trigonal Ti4Al2CO [#164] by r2SCAN meta-GGA -> formation energy from the elements -1.18 eV/atom
hexagonal BaCuAs [#194] by r2SCAN meta-GGA -> formation energy from the elements -0.91 eV/atom